DFT results

Calculations on the SiF(CH3)3 adsorbate on Ru(0001) with rev-vdW-DF2 yield a r(C–Si) within the adsorbate of 1.86 angstrom and a r(Si–F) within the adsorbate of 1.66 angstrom.